* YMnAl [No. 166]: r2SCAN (remark: the magnetic order is undecided) net spin moment 0.00 μB per atom
* CaMgSiO4 olivine: HSE06 net spin moment 0.00 μB per atom
* LiSrN [No. 131]: r2SCANh net spin moment 0.00 μB per atom
* Ac2MgSb4 [No. 115]: r2SCAN net spin moment 0.00 μB per atom
* MnVF4 [Cmmm]: r2SCAN+U net spin moment 0.33 μB per atom
* L21 TmPd2Sn: PBE (remark: 4f moments left out) net spin moment 0.00 μB per atom
* La3AuSb2Te3 [Pmmn]: r2SCAN net spin moment 0.00 μB per atom
* Ca3H4Te [P4/mmm]: r2SCAN net spin moment 0.00 μB per atom
* Cs2NbOBr5 [Cmcm]: r2SCAN net spin moment 0.00 μB per atom
* LiCdAlF6 [No. 149]: r2SCAN+rVV10 net spin moment 0.00 μB per atom
* BaRuOsO6 [No. 10]: r2SCAN net spin moment 0.44 μB per atom
* LiMo3Se3 [No. 176]: r2SCAN net spin moment 0.00 μB per atom
* CsRb2As [No. 164]: r2SCAN+rVV10 net spin moment 0.00 μB per atom
* K3NiPd2F9 [No. 164]: r2SCAN+U net spin moment 0.00 μB per atom
* α-PdBi2 [C2/m]: r2SCAN+rVV10 net spin moment 0.00 μB per atom
* BaGe2 [No. 131]: r2SCAN net spin moment 0.00 μB per atom